First-principles data

* Cu2ZnO4 (R3m), neutral oxygen vacancy (site 2 of 4), 28-atom supercell: r2SCAN mean radial shift ⟨Δr⟩ of the defect's first neighbours (negative if inward) 0.166 Å, maximum change in position of a host atom 0.468 Å
* In2GaAl3As6 (P3m1), neutral aluminum vacancy (site 1 of 3), 36-atom supercell: r2SCAN mean radial shift ⟨Δr⟩ of the defect's first neighbours (negative if inward) -0.561 Å, maximum change in position of a host atom 2.106 Å
* Ba2CaRuO6 (I4/m), neutral calcium antisite on the barium site, 30-atom supercell: PBEsol (remark: not the ground state) mean radial shift ⟨Δr⟩ of the defect's first neighbours (negative if inward) -0.033 Å, maximum change in position of a host atom 0.497 Å
* MgZrNb2O8 (P2), neutral oxygen vacancy (site 3 of 4), 48-atom supercell: HSE06 mean radial shift ⟨Δr⟩ of the defect's first neighbours (negative if inward) 0.288 Å, maximum change in position of a host atom 0.346 Å
* CaZn2 (P63/mmc), neutral zinc vacancy (12-fold site), 36-atom supercell: r2SCAN mean radial shift ⟨Δr⟩ of the defect's first neighbours (negative if inward) 0.013 Å, maximum change in position of a host atom 0.150 Å
* Ni4ZnO5 (C2/m), neutral O vacancy (next to 4 Ni and 2 Zn), 30-atom cell: r2SCAN (remark: not the ground state) mean radial shift ⟨Δr⟩ of the defect's first neighbours (negative if inward) -0.069 Å, maximum change in position of a host atom 0.178 Å
* V4Mo3 (R-3m), neutral molybdenum vacancy (next to 8 V), 28-atom supercell: r2SCAN mean radial shift ⟨Δr⟩ of the defect's first neighbours (negative if inward) -0.032 Å, maximum change in position of a host atom 0.037 Å
* NbRhP (Pnma), neutral P-on-Nb antisite, 24-atom cell: r2SCAN mean radial shift ⟨Δr⟩ of the defect's first neighbours (negative if inward) 0.016 Å, maximum change in position of a host atom 0.332 Å